Relaxed structures from a DFT study of a vacancy of O at the head-to-tail 90° domain wall on (011) in polar orthorhombic (Pca21) Hf0.5Zr0.5O2

They can include metastable forms and reference structures, such as a clean host or a free molecule. Learned potentials proposed many of the starting structures, and made any amorphous part.

The defect with the wall at one place (Hf44O175Zr44), relaxed in r2SCAN+rVV10:
263
Lattice="7.1427 5.2514 0 0 10.5027 0 3.5713 -0.0123 39.4817" pbc="T T T"
O 1.473 3.401 0.3
O 1.473 8.652 0.299
O 4.936 3.734 0.773
O 1.544 6.096 0.79
O 4.936 8.985 0.774
O 1.544 11.347 0.79
Zr 3.216 2.501 0.927
Zr 3.216 7.753 0.927
Zr 6.754 7.956 0.859
Zr 6.754 13.207 0.859
O 5.079 6.362 0.987
O 5.079 11.613 0.987
O 6.836 9.705 2.177
O 6.836 14.957 2.177
O 2.998 4.114 2.493
O 2.998 9.365 2.492
Hf 4.888 5.067 2.623
O 7.186 7.102 2.634
Hf 4.888 10.319 2.623
O 7.185 12.354 2.634
O 3.206 6.706 2.737
O 3.206 11.957 2.737
Hf 1.361 5.421 2.765
Hf 1.361 10.672 2.765
O 4.988 8.591 3.877
O 4.988 13.842 3.877
Zr 3.037 2.78 4.423
O 1.192 3.823 4.354
O 5.419 5.96 4.364
Zr 3.037 8.031 4.423
O 1.192 9.074 4.354
O 5.419 11.211 4.364
O 1.448 1.195 4.62
O 1.448 6.446 4.62
Zr 6.693 7.72 4.568
Zr 6.693 12.972 4.568
O 3.207 4.534 5.684
O 3.207 9.786 5.684
O 3.696 7.168 6.146
O 6.507 9.309 6.141
O 3.695 12.42 6.146
O 6.507 14.561 6.141
Hf 1.228 5.084 6.213
Hf 1.228 10.335 6.213
Hf 4.903 5.415 6.345
Hf 4.903 10.666 6.345
O 6.77 6.655 6.408
O 6.77 11.906 6.408
O 1.399 3.339 7.437
O 1.399 8.59 7.437
O 4.721 3.845 7.934
O 1.873 5.951 7.927
O 4.72 9.096 7.934
O 1.873 11.203 7.928
Zr 6.564 8.035 8.016
Zr 6.564 13.286 8.017
Zr 3.1 2.473 8.129
Zr 3.1 7.724 8.129
O 4.976 6.457 8.207
O 4.976 11.709 8.207
O 6.75 4.522 9.306
O 6.75 9.773 9.306
O 2.923 4.056 9.714
O 7.252 7.155 9.719
O 2.923 9.308 9.714
O 7.252 12.407 9.719
Hf 4.76 5.099 9.797
Hf 4.76 10.351 9.797
Hf 1.325 5.404 9.926
Hf 1.324 10.655 9.926
O 3.156 6.667 9.981
O 3.156 11.918 9.981
O 4.929 3.372 11.056
O 4.929 8.624 11.056
O 1.21 3.816 11.518
O 5.334 6.007 11.503
O 1.21 9.067 11.518
O 5.334 11.259 11.503
Zr 2.995 2.742 11.618
Zr 2.995 7.993 11.618
Zr 6.662 7.762 11.689
Zr 6.662 13.013 11.689
O 1.382 1.165 11.789
O 1.382 6.417 11.789
O 3.179 4.423 13.102
O 3.179 9.675 13.102
O 6.53 4.118 13.184
O 6.53 9.37 13.184
O 3.566 1.819 13.341
O 3.566 7.07 13.341
Hf 8.312 10.353 13.411
Hf 8.312 15.604 13.411
Hf 4.914 5.393 13.513
O 6.645 6.729 13.497
Hf 4.914 10.644 13.513
O 6.645 11.98 13.498
O 1.376 3.396 14.685
O 1.376 8.647 14.685
Zr 3.24 2.706 15.242
O 5.058 3.734 15.157
O 8.436 6.089 15.177
Zr 3.239 7.957 15.243
O 5.058 8.985 15.157
O 8.437 11.341 15.177
Zr 6.776 7.748 15.313
Zr 6.776 12.999 15.313
O 4.912 6.361 15.372
O 4.912 11.613 15.372
O 3.151 4.455 16.559
O 3.151 9.707 16.558
O 6.99 4.108 16.879
O 6.99 9.36 16.88
O 2.795 1.852 17.016
Hf 5.099 5.065 17.008
O 2.796 7.104 17.017
Hf 5.099 10.316 17.008
O 6.778 6.701 17.125
O 6.779 11.953 17.124
Hf 8.625 5.418 17.151
Hf 8.625 10.67 17.15
O 4.993 3.334 18.256
O 4.993 8.586 18.259
O 4.556 5.955 18.747
O 8.791 9.075 18.74
O 4.557 11.207 18.747
O 8.792 14.326 18.74
Zr 6.944 8.031 18.808
Zr 6.945 13.283 18.807
Zr 3.288 2.465 18.95
O 8.531 6.446 19.005
Zr 3.287 7.717 18.953
O 8.532 11.697 19.006
O 6.769 4.539 20.057
O 6.768 9.789 20.062
O 3.474 4.051 20.523
O 6.272 7.171 20.53
O 3.474 9.304 20.527
O 6.272 12.423 20.529
Hf 8.748 5.081 20.6
Hf 8.75 10.33 20.596
Hf 5.072 5.415 20.727
Hf 5.071 10.667 20.73
O 3.201 1.399 20.79
O 3.204 6.65 20.793
O 8.567 8.58 21.804
O 8.568 13.829 21.804
O 5.266 3.851 22.317
O 8.085 5.941 22.316
O 5.261 9.103 22.329
O 8.084 11.197 22.31
Zr 3.409 2.789 22.392
Zr 3.409 8.042 22.397
Zr 6.871 7.712 22.514
Zr 6.87 12.964 22.509
O 4.993 6.457 22.593
O 4.988 11.714 22.59
O 3.212 4.551 23.624
O 3.216 9.807 23.625
O 2.689 1.926 24.093
O 7.067 4.035 24.106
O 2.693 7.177 24.1
O 7.056 9.294 24.1
Hf 5.214 5.082 24.166
Hf 5.2 10.351 24.185
Hf 8.661 5.413 24.317
Hf 8.65 10.661 24.297
O 6.784 6.653 24.374
O 6.769 11.882 24.37
O 4.998 3.293 25.353
O 4.991 8.635 25.4
O 4.528 5.948 25.873
O 8.842 9.103 25.884
O 8.842 14.341 25.897
Zr 6.993 8.045 25.971
Zr 6.969 13.26 25.973
Zr 3.307 2.458 26.063
Zr 3.301 7.711 26.085
O 8.559 6.464 26.174
O 8.572 11.704 26.162
O 6.786 4.542 27.184
O 6.797 9.812 27.184
O 3.511 4.042 27.67
Hf 8.794 5.07 27.727
O 6.269 7.178 27.672
O 3.51 9.288 27.674
Hf 8.795 10.33 27.742
O 6.26 12.42 27.686
O 3.284 1.386 27.891
Hf 5.093 5.414 27.87
O 3.229 6.644 27.941
Hf 5.1 10.66 27.88
O 8.594 8.561 28.921
O 8.588 13.819 28.935
O 8.13 5.941 29.442
Zr 3.444 2.774 29.525
O 5.295 3.844 29.462
Zr 3.44 8.032 29.54
O 5.297 9.092 29.469
O 8.105 11.184 29.454
O 5.021 6.451 29.736
Zr 6.9 7.704 29.652
Zr 6.897 12.957 29.663
O 5.011 11.707 29.751
O 3.237 4.538 30.758
O 3.239 9.793 30.767
O 7.093 4.036 31.244
O 9.862 7.172 31.238
O 7.096 9.283 31.244
O 9.866 12.418 31.242
Hf 5.232 5.077 31.314
Hf 5.236 10.328 31.319
Hf 8.682 5.411 31.441
Hf 8.682 10.658 31.444
O 6.821 6.638 31.511
O 6.821 11.889 31.52
O 5.04 3.325 32.523
O 5.04 8.575 32.524
O 4.557 5.939 33.024
O 8.868 9.094 33.035
O 4.556 11.19 33.025
O 8.868 14.345 33.033
Zr 7.024 8.024 33.113
Zr 7.024 13.278 33.115
Zr 3.339 2.462 33.224
Zr 3.339 7.714 33.229
O 8.606 6.451 33.308
O 8.608 11.703 33.311
O 6.827 4.516 34.397
O 6.827 9.767 34.394
O 3.514 4.044 34.813
O 6.32 7.149 34.815
O 3.514 9.295 34.813
O 6.32 12.401 34.816
Hf 8.82 5.09 34.895
Hf 8.819 10.341 34.896
Hf 5.11 5.395 35.024
Hf 5.11 10.647 35.023
O 3.277 1.404 35.08
O 3.278 6.655 35.081
O 8.643 8.612 36.149
O 8.644 13.863 36.149
O 5.223 3.808 36.616
O 8.232 5.995 36.6
O 5.223 9.06 36.616
O 8.231 11.246 36.6
Zr 3.436 2.734 36.715
Zr 3.437 7.986 36.716
Zr 6.91 7.751 36.787
Zr 6.91 13.003 36.787
O 5.047 6.41 36.887
O 5.046 11.661 36.887
O 10.389 9.669 38.192
O 10.389 14.92 38.192
O 7.039 4.106 38.284
O 7.039 9.357 38.284
O 9.996 7.064 38.437
O 9.996 12.316 38.437
Hf 5.256 5.093 38.508
Hf 5.256 10.344 38.508
Hf 8.653 5.383 38.61
O 6.92 6.716 38.596
Hf 8.653 10.634 38.61
O 6.92 11.967 38.596

The defect with the wall at one place (Hf44O175Zr44), relaxed in r2SCAN+rVV10:
263
Lattice="7.1427 5.2514 0 0 10.5027 0 3.5713 -0.0123 39.4817" pbc="T T T"
O 1.448 3.402 0.309
O 1.449 8.654 0.309
O 4.909 3.741 0.781
O 1.529 6.096 0.801
O 4.909 8.992 0.781
O 1.529 11.348 0.8
Zr 3.191 2.503 0.936
Zr 3.191 7.754 0.937
Zr 6.727 7.963 0.867
Zr 6.728 13.215 0.866
O 5.055 6.368 0.996
O 5.055 11.619 0.995
O 6.815 9.713 2.182
O 6.815 14.964 2.182
O 2.977 4.115 2.503
O 2.978 9.367 2.504
Hf 4.868 5.072 2.631
O 7.172 7.111 2.64
Hf 4.868 10.323 2.632
O 7.171 12.361 2.64
O 3.189 6.708 2.748
O 3.188 11.96 2.748
Hf 1.342 5.425 2.775
Hf 1.342 10.677 2.774
O 4.974 8.592 3.881
O 4.973 13.844 3.881
Zr 3.022 2.787 4.43
O 1.175 3.83 4.364
O 5.411 5.962 4.37
Zr 3.023 8.038 4.432
O 1.176 9.082 4.364
O 5.41 11.213 4.372
O 1.435 1.201 4.629
O 1.436 6.453 4.63
Zr 6.679 7.724 4.576
Zr 6.679 12.974 4.574
O 3.198 4.546 5.681
O 3.199 9.796 5.685
O 6.493 14.561 6.147
Hf 1.219 5.087 6.224
O 3.697 7.178 6.154
O 6.493 9.31 6.15
Hf 1.217 10.336 6.219
O 3.694 12.43 6.153
Hf 4.894 5.422 6.351
O 6.763 6.657 6.417
Hf 4.896 10.673 6.354
O 6.766 11.908 6.414
O 1.399 3.333 7.427
O 1.4 8.586 7.427
O 4.7 3.858 7.941
O 1.883 5.947 7.939
O 1.883 11.203 7.934
Zr 6.558 8.048 8.02
O 4.705 9.11 7.953
Zr 6.557 13.298 8.016
Zr 3.097 2.468 8.133
Zr 3.095 7.719 8.137
O 4.974 6.464 8.217
O 4.979 11.721 8.214
O 6.754 4.557 9.249
O 6.749 9.815 9.248
O 2.9 4.042 9.73
O 7.273 7.184 9.724
O 2.91 9.3 9.723
O 7.28 12.436 9.717
Hf 4.752 5.09 9.789
Hf 4.766 10.357 9.81
Hf 1.305 5.419 9.941
Hf 1.317 10.668 9.92
O 3.183 6.66 9.998
O 3.197 11.888 9.994
O 4.968 3.299 10.977
O 4.975 8.643 11.026
O 1.124 3.844 11.521
O 5.439 5.955 11.498
O 1.125 9.11 11.509
Zr 2.997 2.764 11.596
Zr 2.973 8.052 11.594
Zr 6.665 7.717 11.71
Zr 6.66 12.968 11.686
O 1.395 1.208 11.785
O 1.407 6.471 11.798
O 3.18 4.548 12.809
O 3.17 9.818 12.807
O 3.705 1.923 13.31
O 6.457 4.049 13.294
O 3.697 7.184 13.296
O 6.457 9.295 13.299
Hf 8.316 10.327 13.351
Hf 8.315 15.588 13.366
Hf 4.874 5.42 13.494
Hf 4.867 10.666 13.503
O 6.682 11.896 13.515
O 6.738 6.651 13.565
O 1.373 8.568 14.546
O 1.378 3.322 14.56
O 1.861 0.688 15.078
O 4.672 3.85 15.085
O 1.836 5.948 15.066
O 4.67 9.098 15.094
Zr 6.523 13.283 15.149
Zr 6.527 8.039 15.165
Zr 3.07 2.46 15.287
Zr 3.067 7.71 15.276
O 4.946 6.456 15.36
O 4.956 11.712 15.374
O 6.73 4.544 16.383
O 6.727 9.798 16.392
O 2.874 4.042 16.868
Hf 4.735 5.083 16.938
O 7.243 7.172 16.867
O 2.87 9.289 16.869
Hf 4.73 10.333 16.943
O 7.247 12.429 16.863
O 3.146 1.392 17.144
Hf 8.427 5.412 17.069
O 3.145 6.644 17.135
Hf 8.427 10.668 17.065
O 4.926 3.331 18.148
O 4.926 8.58 18.148
O 5.409 5.945 18.648
O 5.41 11.196 18.65
Zr 2.942 2.781 18.74
Zr 2.942 8.029 18.737
O 8.24 9.1 18.658
O 8.241 14.351 18.659
Zr 6.627 12.97 18.848
O 8.501 6.457 18.935
Zr 6.627 7.719 18.853
O 8.503 11.708 18.933
O 3.139 4.523 20.02
O 3.139 9.774 20.017
O 3.647 1.905 20.44
O 6.452 4.05 20.438
O 3.648 7.156 20.44
O 6.452 9.301 20.438
Hf 8.289 5.095 20.52
Hf 8.288 10.347 20.519
Hf 4.856 5.401 20.648
Hf 4.855 10.653 20.648
O 6.689 6.661 20.706
O 6.69 11.913 20.704
O 8.465 8.618 21.774
O 8.466 13.869 21.775
O 4.742 3.815 22.241
O 8.879 6 22.224
O 4.741 9.067 22.241
O 8.879 11.251 22.224
Zr 6.528 7.992 22.34
Zr 6.529 13.243 22.338
Zr 3.055 2.506 22.412
Zr 3.056 7.756 22.412
O 4.919 6.416 22.511
O 4.92 11.668 22.511
O 6.719 4.424 23.815
O 6.719 9.675 23.815
O 2.927 4.109 23.913
O 2.927 9.36 23.913
Hf 4.709 5.099 24.132
O 7.114 7.07 24.059
Hf 4.709 10.351 24.132
O 7.113 12.321 24.059
O 3.048 1.468 24.221
Hf 8.455 5.387 24.233
O 3.048 6.719 24.221
Hf 8.455 10.639 24.233
O 4.921 3.397 25.408
O 4.921 8.648 25.407
O 4.857 6.093 25.894
O 8.599 8.977 25.881
O 4.857 11.345 25.895
O 8.599 14.228 25.881
Zr 3.177 2.497 26.032
Zr 3.177 7.748 26.031
Zr 6.781 7.947 25.965
Zr 6.781 13.198 25.965
O 8.458 6.354 26.091
O 8.458 11.605 26.091
O 6.7 4.445 27.284
O 6.7 9.697 27.284
O 3.395 4.109 27.598
O 3.395 9.361 27.598
Hf 8.647 5.061 27.729
O 6.357 7.093 27.741
Hf 8.647 10.313 27.729
O 6.357 12.344 27.741
O 3.191 1.451 27.84
O 3.191 6.702 27.84
Hf 5.033 5.415 27.869
Hf 5.034 10.666 27.869
O 8.549 8.585 28.985
O 8.549 13.837 28.985
Zr 3.357 2.773 29.529
O 5.202 3.815 29.46
O 8.122 5.955 29.471
Zr 3.357 8.025 29.529
O 5.202 9.066 29.46
O 8.122 11.206 29.471
O 4.947 6.438 29.725
Zr 6.844 7.714 29.674
O 4.947 11.689 29.725
Zr 6.844 12.965 29.674
O 3.188 4.527 30.791
O 3.188 9.778 30.791
O 7.03 4.052 31.247
O 7.03 9.303 31.247
Hf 5.167 5.077 31.318
O 9.844 7.161 31.252
Hf 5.167 10.329 31.318
O 9.844 12.412 31.252
Hf 8.635 5.408 31.451
O 6.768 6.648 31.513
Hf 8.634 10.659 31.451
O 6.768 11.9 31.513
O 4.996 3.332 32.544
O 4.996 8.584 32.544
O 4.523 5.945 33.034
O 8.817 9.089 33.04
O 4.523 11.196 33.033
O 8.817 14.34 33.04
Zr 6.973 8.028 33.122
Zr 6.973 13.279 33.122
Zr 3.295 2.466 33.234
Zr 3.295 7.717 33.234
O 8.562 6.45 33.313
O 8.562 11.702 33.313
O 6.788 4.515 34.413
O 6.788 9.766 34.413
O 3.472 4.05 34.819
O 6.286 7.149 34.825
O 3.472 9.301 34.819
O 6.286 12.4 34.825
Hf 8.778 5.093 34.903
Hf 8.778 10.344 34.903
Hf 5.071 5.397 35.032
Hf 5.071 10.648 35.032
O 3.24 1.409 35.086
O 3.24 6.66 35.086
O 8.609 8.617 36.162
O 8.609 13.869 36.162
O 5.185 3.809 36.624
O 8.204 6.001 36.609
O 5.185 9.06 36.624
O 8.204 11.252 36.609
Zr 3.401 2.735 36.724
Zr 3.4 7.987 36.723
Zr 6.876 7.756 36.795
Zr 6.876 13.007 36.795
O 5.013 6.41 36.895
O 5.013 11.661 36.895
O 10.359 9.668 38.207
O 10.359 14.919 38.208
O 7.008 4.112 38.289
O 7.008 9.363 38.289
O 9.973 7.064 38.447
O 9.973 12.315 38.447
Hf 5.226 5.095 38.517
Hf 5.226 10.347 38.516
Hf 8.624 5.387 38.618
O 6.893 6.722 38.603
Hf 8.624 10.638 38.618
O 6.893 11.974 38.603

The defect with the wall at one place (Hf44O175Zr44), relaxed in r2SCAN+rVV10:
263
Lattice="7.1427 5.2514 0 0 10.5027 0 3.5713 -0.0123 39.4817" pbc="T T T"
O 1.457 3.404 0.302
O 1.457 8.656 0.302
O 4.921 3.736 0.776
O 1.528 6.099 0.792
O 4.921 8.987 0.776
O 1.528 11.351 0.792
Zr 3.201 2.504 0.928
Zr 3.201 7.756 0.928
Zr 6.739 7.958 0.861
Zr 6.739 13.209 0.861
O 5.064 6.364 0.987
O 5.064 11.615 0.987
O 6.824 9.707 2.178
O 6.824 14.958 2.178
O 2.985 4.115 2.495
O 2.985 9.367 2.495
Hf 4.876 5.069 2.624
O 7.173 7.104 2.636
Hf 4.876 10.32 2.624
O 7.173 12.355 2.636
O 3.193 6.708 2.738
O 3.193 11.96 2.738
Hf 1.348 5.423 2.767
Hf 1.348 10.675 2.766
O 4.979 8.591 3.878
O 4.978 13.842 3.877
Zr 3.028 2.782 4.425
O 1.181 3.824 4.358
O 5.411 5.96 4.366
Zr 3.028 8.033 4.425
O 1.181 9.076 4.358
O 5.411 11.211 4.366
O 1.439 1.195 4.623
O 1.439 6.447 4.623
Zr 6.684 7.72 4.571
Zr 6.683 12.971 4.571
O 3.201 4.539 5.681
O 3.2 9.79 5.681
O 3.694 7.172 6.148
O 6.496 9.306 6.144
O 3.694 12.423 6.148
O 6.496 14.557 6.144
Hf 1.22 5.081 6.215
Hf 1.22 10.332 6.215
Hf 4.897 5.417 6.347
Hf 4.897 10.668 6.347
O 6.766 6.652 6.411
O 6.766 11.904 6.411
O 1.4 3.33 7.426
O 1.4 8.582 7.427
O 4.705 3.849 7.94
O 1.88 5.946 7.931
O 4.705 9.101 7.94
O 1.881 11.197 7.931
Zr 6.559 8.04 8.017
Zr 6.559 13.292 8.018
Zr 3.097 2.464 8.131
Zr 3.097 7.716 8.131
O 4.974 6.46 8.21
O 4.974 11.711 8.21
O 6.755 4.552 9.248
O 6.755 9.803 9.248
O 2.903 4.047 9.726
O 7.267 7.176 9.723
O 2.905 9.298 9.724
O 7.265 12.427 9.724
Hf 4.761 5.089 9.794
Hf 4.762 10.341 9.794
Hf 1.314 5.418 9.923
Hf 1.316 10.668 9.922
O 3.173 6.652 9.992
O 3.175 11.904 9.993
O 4.955 3.336 11.004
O 4.956 8.586 11.001
O 1.123 3.853 11.517
O 5.428 5.952 11.506
O 1.124 9.099 11.512
O 5.433 11.202 11.506
Zr 2.97 2.785 11.593
Zr 2.971 8.034 11.594
Zr 6.653 7.722 11.705
Zr 6.652 12.973 11.709
O 1.387 1.208 11.788
O 1.386 6.459 11.791
O 3.163 4.53 12.874
O 3.167 9.781 12.862
O 3.674 1.911 13.295
O 6.475 4.053 13.294
O 3.668 7.163 13.303
O 6.472 9.307 13.294
Hf 8.315 10.351 13.379
Hf 8.318 15.597 13.373
Hf 4.879 5.404 13.505
Hf 4.877 10.659 13.504
O 6.715 6.663 13.558
O 6.715 11.914 13.566
O 1.342 3.366 14.618
O 1.351 8.613 14.623
O 1.772 0.737 15.075
O 4.756 3.818 15.097
O 1.768 6 15.095
O 4.751 9.074 15.099
Zr 6.543 7.996 15.182
Zr 6.546 13.254 15.192
Zr 3.071 2.502 15.268
Zr 3.077 7.744 15.278
O 4.945 6.419 15.366
O 4.939 11.669 15.375
O 6.717 4.439 16.665
O 6.729 9.678 16.69
O 2.937 4.105 16.753
O 2.926 9.336 16.783
O 7.161 7.087 16.884
O 7.144 12.339 16.907
Hf 4.699 5.108 16.998
Hf 4.708 10.342 16.981
O 3.061 1.461 17.079
Hf 8.454 5.39 17.093
O 3.136 6.673 17.11
Hf 8.464 10.64 17.102
O 4.922 8.595 18.237
O 4.913 3.441 18.287
O 8.621 9.004 18.722
O 4.872 11.344 18.736
O 8.575 14.255 18.728
Zr 6.788 7.959 18.791
Zr 6.777 13.215 18.816
Zr 3.17 2.502 18.887
O 8.46 6.377 18.948
Zr 3.167 7.765 18.888
O 8.446 11.628 18.944
O 6.687 4.477 20.119
O 6.698 9.705 20.125
O 3.395 9.37 20.436
O 3.381 4.106 20.462
O 6.272 7.107 20.548
Hf 8.644 5.066 20.574
Hf 8.642 10.317 20.574
O 6.339 12.363 20.589
O 3.189 1.45 20.687
Hf 5.013 5.427 20.684
O 3.195 6.708 20.684
Hf 5.033 10.673 20.719
O 8.527 8.576 21.812
O 8.537 13.836 21.813
O 5.193 3.815 22.309
O 8.09 5.959 22.303
O 5.19 9.074 22.302
O 8.107 11.208 22.312
Zr 3.347 2.782 22.372
Zr 3.347 8.025 22.373
Zr 6.818 7.712 22.503
Zr 6.831 12.969 22.524
O 4.93 6.44 22.567
O 4.937 11.694 22.573
O 3.168 4.534 23.625
O 3.168 9.789 23.619
O 2.676 1.917 24.092
O 7.022 4.049 24.089
O 2.674 7.168 24.094
O 7.019 9.297 24.082
Hf 5.153 5.075 24.153
Hf 5.152 10.326 24.161
Hf 8.616 5.416 24.29
Hf 8.616 10.663 24.295
O 6.747 6.649 24.351
O 6.75 11.896 24.361
O 4.974 3.324 25.37
O 4.971 8.575 25.367
O 4.49 5.94 25.873
O 8.811 9.097 25.884
O 4.488 11.191 25.875
O 8.814 14.351 25.884
Zr 6.956 8.035 25.957
Zr 6.958 13.29 25.964
Zr 3.276 2.459 26.074
Zr 3.275 7.708 26.076
O 8.54 6.456 26.154
O 8.542 11.708 26.158
O 6.761 4.551 27.188
O 6.76 9.802 27.185
O 3.473 4.038 27.667
Hf 8.758 5.082 27.737
O 6.246 7.174 27.665
O 3.475 9.289 27.668
Hf 8.755 10.332 27.738
O 6.246 12.425 27.667
O 3.198 1.394 27.937
Hf 5.059 5.414 27.864
O 3.198 6.645 27.939
Hf 5.059 10.665 27.866
O 8.558 8.575 28.936
O 8.558 13.826 28.935
O 8.077 5.942 29.45
Zr 3.406 2.785 29.534
O 5.261 3.85 29.459
Zr 3.407 8.036 29.535
O 5.262 9.102 29.46
O 8.076 11.193 29.45
Zr 6.864 7.71 29.65
O 4.989 6.457 29.732
O 4.988 11.709 29.733
Zr 6.864 12.962 29.651
O 3.207 4.549 30.763
O 3.207 9.8 30.763
O 7.061 4.041 31.244
O 9.837 7.174 31.241
O 7.061 9.292 31.244
O 9.836 12.425 31.241
Hf 5.203 5.085 31.312
Hf 5.203 10.336 31.313
Hf 8.649 5.415 31.441
Hf 8.649 10.666 31.442
O 6.789 6.647 31.513
O 6.789 11.899 31.514
O 5.009 3.332 32.522
O 5.009 8.583 32.522
O 4.531 5.946 33.024
O 8.84 9.098 33.033
O 4.532 11.197 33.024
O 8.84 14.35 33.033
Zr 6.995 8.031 33.112
Zr 6.995 13.283 33.112
Zr 3.312 2.467 33.226
Zr 3.311 7.718 33.226
O 8.578 6.456 33.309
O 8.578 11.707 33.309
O 6.802 4.521 34.396
O 6.801 9.773 34.396
O 3.49 4.049 34.813
O 6.294 7.155 34.816
O 3.49 9.3 34.813
O 6.294 12.407 34.816
Hf 8.795 5.094 34.894
Hf 8.795 10.345 34.894
Hf 5.086 5.401 35.023
Hf 5.086 10.652 35.023
O 3.252 1.409 35.081
O 3.252 6.66 35.081
O 8.621 8.617 36.151
O 8.621 13.868 36.15
O 5.202 3.813 36.617
O 8.209 5.999 36.6
O 5.202 9.065 36.617
O 8.209 11.25 36.6
Zr 3.415 2.739 36.715
Zr 3.415 7.99 36.715
Zr 6.889 7.755 36.787
Zr 6.889 13.007 36.787
O 5.025 6.414 36.888
O 5.025 11.665 36.888
O 10.371 9.673 38.194
O 10.371 14.924 38.194
O 7.02 4.108 38.287
O 7.02 9.36 38.287
O 9.977 7.068 38.437
O 9.977 12.32 38.437
Hf 5.238 5.096 38.508
Hf 5.238 10.348 38.508
Hf 8.635 5.386 38.609
O 6.9 6.719 38.597
Hf 8.635 10.638 38.609
O 6.9 11.97 38.597
